First-principles data

| compound | space group | case | method | remark | result |
|---|---|---|---|---|---|
| MoSi2-type AlAu₂(101) | - | 15.6 Å thick film | hybrid DFT (HSE06) | - | density of states within about 0.2 eV of the Fermi level 0.194 states/eV per atom |
| AuIn₃ | - | (100) film, film thickness ~10 Å | HISS+SOC | - | work function 4.08 eV |
| Ag₂CuS₄Sb | I-42m, tetragonal | arsenic substituting for sulfur, 1/16 substitution | hybrid DFT (HSE06) | doubtful: it includes the strain energy of another functional's geometry | substitution energy 1.41 eV |
| C₂N₂Ti₃V | P4/mmm, tetragonal | tin substituting for vanadium, 1/4 substitution | DFT (PBEsol) | - | substitution energy 5.46 eV |
| Fe6GaAl | P4/mmm | Pb substituting for Al, 1 in 4 | r²SCAN-L | doubtful: it includes the strain energy of another functional's geometry | substitution energy 2.62 eV |
| IrMoV₂ | Fm-3m, cubic | zirconium substituting for vanadium, 1/16 substitution | DFT (r2SCAN) | - | lattice constant a 6.094 Å; mean distance from the doped site to its 8 nearest neighbours 2.707 Å; change in volume per atom 1.788 % |
| Al₃FeSn₂Y₃(10-10) | P-62m, hexagonal | 12.4 Å thick film | mBEEF | doubtful: it includes the strain energy of another functional's geometry | surface energy 1.12 J/m2 |
| Ni₁₃Ti₃ | P-6m2, hexagonal | - | PET-OMat-S (machine-learned potential) | - | elastic constant C44 70.89 GPa; Poisson's ratio (Hill average) 0.314 |